Computed values

cubic LiH (lithium hydride) [Fm3̄m, no. 225] (-3.6% equibiaxial strain in (111), other strain components zero) was studied in DFT (PBEsol), where its elastic strain energy equals 7.248 meV/atom and its average of the two in-plane principal stresses (tension taken as positive) equals -4.408 GPa.